DFT results

With GGA-PBEsol, we obtain for Sn diffusion in bulk hcp Ru (remark: the same calculation in r2SCAN missed its lab check) a vacancy-mediated migration barrier of substitutional Sn on Ru sites, as an Sn–vacancy pair of 2.62 eV.